DFT results

## amorphous Al2O3 with 7.2 OH per nm², H2O adsorbed on a full inhibitor layer of aniline (bound by aniline + OH* → C6H6N* + H2O; 4.5 per nm²), 1.11 nm² cell
rev-vdW-DF2//r2SCAN+rVV10 results
remark: r2SCAN+rVV10 missed its lab check on layers' densities and losses; one patch of a glass that a learned potential made; the slab has a lower form
non-dissociative adsorption energy (negative if bound): -0.86 eV

## clean molybdenum (110) surface, Mo(CO)6 adsorbed on a full inhibitor layer of butylamine (bound by BuNH2 → C4H10N* + ½ H2; 5.9 per nm²), less one molecule per cell,, 1.54 nm² surface unit cell
rev-vdW-DF2//r2SCAN+rVV10 results
remark: not checked against measurements; it binds more strongly between the inhibitors; its electronic state is in doubt
non-dissociative adsorption energy (negative if bound): -0.40 eV

## bare Ru(0001), tricarbonyl(trimethylenemethane)ruthenium adsorbed on a full inhibitor layer of ethanol (bound by EtOH → C2H5O* + ½ H2; 5.7 per nm²), less one molecule per cell,, 1.57 nm² cell
r2SCAN+rVV10 results
remark: not checked against measurements; it binds more strongly between the inhibitors
non-dissociative adsorption energy (negative if bound): -0.42 eV

## a-SiO2 (4.1 OH/nm²), bis(ethylcyclopentadienyl)ruthenium adsorbed on a full inhibitor layer of pivalic acid (bound by tBuCOOH + OH* → C5H9O2* + H2O; 2.8 per nm²), 1.45 nm² surface unit cell
optB88-vdW//r2SCAN+rVV10 results
remark: not checked against measurements; one patch of a glass that a learned potential made; the slab has a lower form
non-dissociative adsorption energy (negative if bound): -0.95 eV

## NH2/NH-terminated amorphous Si3N4 (4.3 NH2/nm², 4.3 NH/nm²), TaCl5 adsorbed, 1.16 nm² surface unit cell
rev-vdW-DF2//r2SCAN+rVV10 results
remark: not checked against measurements; includes a surface proton's move; one patch of a glass that a learned potential made; the slab has a lower form
non-dissociative adsorption energy (negative if bound): -1.79 eV

## clean TiN(100) surface, MoO2Cl2 adsorbed on a full inhibitor layer of butylphosphonic acid (bound by BuPO3H2 → PC4H10O3* + ½ H2; 5.6 per nm²), less one molecule per cell,, 1.78 nm² surface unit cell
rev-vdW-DF2//r2SCAN+rVV10 results
remark: not checked against measurements; the adsorbed precursor is ionized, so this holds only at about one per cell
non-dissociative adsorption energy (negative if bound): -0.58 eV

## a-HfO2 (6.7 OH/nm²), tetrakis(dimethylamido)hafnium adsorbed on a full inhibitor layer of hexanethiol (bound by HexSH + OH* → C6H13S* + H2O; 4.2 per nm²), 1.19 nm² surface unit cell
optB88-vdW//r2SCAN+rVV10 results
remark: not checked against measurements; one patch of a glass that a learned potential made
non-dissociative adsorption energy (negative if bound): -1.02 eV

## bare W(110), tetrakis(dimethylamido)hafnium adsorbed on a full inhibitor layer of pyrrole (bound by pyrrole → C4H4N* + ½ H2; 4.7 per nm²), less one molecule per cell,, 1.48 nm² cell
rev-vdW-DF2//r2SCAN+rVV10 results
remark: not checked against measurements
non-dissociative adsorption energy (negative if bound): -0.97 eV